Calculated properties

We ran DFT (r2SCAN) on monoclinic CuRb₂Br₆ in C2/c and found that its ρ_calc is 3.47 g/cm^3, its energy above the convex hull of competing phases is 58 meV atom⁻¹ and its E_coh per atom is 2.50 eV/atom.

When monoclinic AgRbF₅ in P2₁ is calculated with r2SCAN+rVV10, the ρ_calc is 4.43 g/cm^3, the energy above the convex hull of competing phases is 16 meV atom⁻¹ and the E_coh per atom is 2.90 eV/atom.

We ran r2SCAN+U+rVV10 on cubic K₄MnCl₆ (potassium hexachloromanganate(II)) in Im3̄m and found that its ρ_calc is 2.07 g/cm^3 and its energy above the convex hull of competing phases is 65 meV atom⁻¹. In experiments on K4MnCl6 (chloromanganokalite, R-3c), the density is 2.31 g/cm³.

When cubic AuLaGe in P2₁3 is calculated with DFT (r2SCAN), the ρ_calc is 8.97 g/cm^3 and the E_coh per atom is 4.58 eV/atom.

When NiTcO3 in R-3 is calculated with r2SCAN+rVV10, the ρ_calc is 6.66 g/cm^3 and the E_coh per atom is 5.51 eV/atom.

We ran r2SCAN+rVV10 on tetragonal ErLiTe₂ in I4₁/amd and found that its ρ_calc is 6.35 g/cm^3 and its energy above the convex hull of competing phases is 27 meV atom⁻¹.

When Li2CuRe3O12 in P-1 is calculated with DFT (r2SCAN), the ρ_calc is 2.30 g/cm^3, the energy above the convex hull of competing phases is 33 meV atom⁻¹ and the E_coh per atom is 5.32 eV/atom.

When monoclinic ThHgF₆ in P2₁/m is calculated with DFT (r2SCAN), the ρ_calc is 8.41 g/cm^3 and the E_coh per atom is 4.84 eV/atom.

When rhombohedral Lu₄Ba₃O₉ in R3 is calculated with DFT (r2SCAN), the ρ_calc is 8.07 g/cm^3, the energy above the convex hull of competing phases is -12 meV atom⁻¹ and the E_coh per atom is 6.55 eV/atom.

We ran DFT (r2SCAN) on rhombohedral TcReMg₂O₆ in R3 and found that its ρ_calc is 6.70 g/cm^3, its energy above the convex hull of competing phases is 65 meV atom⁻¹ and its E_coh per atom is 5.55 eV/atom.

We ran r2SCAN+rVV10 on Tl2Mn2CrS4 in Ibam and found that its ρ_calc is 5.72 g/cm^3 and its E_coh per atom is 3.86 eV/atom.

We ran r2SCAN+U on CaVSiO5 in Cc and found that its ρ_calc is 3.66 g/cm^3 and its energy above the convex hull of competing phases is -16 meV atom⁻¹.

We ran r2SCAN+D4 on orthorhombic SbSF in Cmc2₁ and found that its ρ_calc is 4.59 g/cm^3 and its energy above the convex hull of competing phases is 52 meV atom⁻¹.

We ran r2SCAN+rVV10 on monoclinic Li₃TeO₄H in P2₁/m and found that its ρ_calc is 3.48 g/cm^3, its energy above the convex hull of competing phases is -5 meV atom⁻¹ and its E_coh per atom is 4.11 eV/atom.

We ran DFT (r2SCAN) on orthorhombic Ag₂F₃ in Pnma and found that its ρ_calc is 6.20 g/cm^3 and its E_coh per atom is 2.93 eV/atom.

We ran r2SCAN+rVV10 on cubic CsMgI₃ (cesium magnesium triiodide) in Pm3̄m and found that its ρ_calc is 4.55 g/cm^3, its energy above the convex hull of competing phases is 44 meV atom⁻¹ and its E_coh per atom is 2.82 eV/atom.

We ran DFT (r2SCAN) on UTa2C2 in P-3m1 and found that its ρ_calc is 14.64 g/cm^3, its energy above the convex hull of competing phases is 152 meV atom⁻¹, its E_coh per atom is 7.77 eV/atom and its density of states at the Fermi energy is 0.72 per eV per atom.

When hexagonal WU₂C₃ in P6₃/mmc is calculated with DFT (r2SCAN), the ρ_calc is 14.91 g/cm^3, the energy above the convex hull of competing phases is 74 meV atom⁻¹, the E_coh per atom is 7.22 eV/atom and the density of states at the Fermi energy is 0.67 per eV per atom.

When Heusler Zn₂AuCu is calculated with DFT (r2SCAN), the ρ_calc is 11.49 g/cm^3, the energy above the convex hull of competing phases is 14 meV atom⁻¹, the E_coh per atom is 2.72 eV/atom and the density of states at the Fermi energy is 0.23 per eV per atom.

When LaMnGe2 in I-4m2 is calculated with DFT (r2SCAN), the ρ_calc is 6.61 g/cm^3, the energy above the convex hull of competing phases is 9 meV atom⁻¹, the E_coh per atom is 4.41 eV/atom and the density of states at the Fermi energy is 0.44 per eV per atom.

We ran r2SCAN+U on triclinic Fe₃MnLi₄O₈ in P1̄ and found that its ρ_calc is 4.34 g/cm^3 and its energy above the convex hull of competing phases is 27 meV atom⁻¹.

We ran DFT (r2SCAN) on BAsS3 in P213 and found that its ρ_calc is 1.97 g/cm^3 and its E_coh per atom is 3.94 eV/atom.

We ran DFT (r2SCAN) on rhombohedral Os₃Ru₃Th₂B₂ in R3̄m and found that its ρ_calc is 14.67 g/cm^3, its energy above the convex hull of competing phases is 56 meV atom⁻¹, its E_coh per atom is 7.14 eV/atom and its density of states at the Fermi energy is 0.46 per eV per atom.

We ran DFT (r2SCAN) on Li3CaLa2Tl3 in Amm2 and found that its ρ_calc is 6.45 g/cm^3, its energy above the convex hull of competing phases is 19 meV atom⁻¹, its E_coh per atom is 2.71 eV/atom and its density of states at the Fermi energy is 0.95 per eV per atom.